Computed values

At the r²SCAN level, a palladium-on-titanium substitution (PdTi) in columbite TiO<sub>2</sub> (sublattice concentration 1/8) shows a lattice constant a of 4.538 Å, a lattice constant b of 5.517 Å, a lattice constant c of 4.942 Å, a mean distance from the doped site to its 6 nearest neighbours of 1.997 Å and a change in volume per atom of 0.449 %.